Calculated properties

Q: What does RPBE//rev-vdW-DF2 give for RuI$_{2}$(a) → RuI(a) + I(a) on the Ru(0001) facet?
A: The activation energy from the adsorbed reactant is 0.08 eV.

Q: What does rev-vdW-DF2 give for the reaction Mo((CH3)3CN)2(N(CH3)2)* → Mo((CH3)3CN)2* + N(CH3)2* on Mo(111) (remark: this method missed its lab check)?
A: The activation energy from the adsorbed reactant is 0.11 eV.